Computed values

| crystal | space group | system | functional | change in net magnetic moment per vacancy [μB] |
|---|---|---|---|---|
| orthorhombic Zr6Al4N3 | Cmcm | neutral V(Al) center | r²SCAN | 0.00 |
| trigonal Ca3LaH9 | P3m1 | neutral V(La) center | r²SCAN | 0.00 |
| tetragonal Li2Mg30Zn8O39 | P-4m2 | neutral V(O) center | r²SCAN | 2 |
| trigonal KBa3Sr4Ir4Ta4O24 | P-3m1 | neutral V(O) center | r²SCAN | -0.52 |